Simulation summary

[HSE06 hybrid DFT] Ga2Al2As2O9 (space group Pbam), point defect H_i: (+/-) thermodynamic transition level above the valence band edge = 3.70 eV, (+/-) thermodynamic transition level below the conduction band edge = 1.29 eV